Task: estimate the RPBE result for Mn replacing Co in cubic cobalt silicide CoSi$_2$ [Fm$\bar{3}$m].
Answer: Mn defect site moment along the supercell's total magnetic moment 1.55 μB